Simulation summary

At the r2SCAN+rVV10 level, trigonal Nb1 S5 Se1 Sn2 (P3m1, No. 156) (-0.75% [11-20] uniaxial strain) shows a DOS within ~0.2 eV of EF of 0.258 states/eV per atom, an E_strain of 0.542 meV per atom and a uniaxial normal stress (compression negative) of -1.008 GPa.